Computed values

r²SCAN+SOC predicts that orthorhombic CuPd2La2 in Immm has an average DOS within approximately ±0.4 eV of the Fermi level of 0.712 states/eV per atom.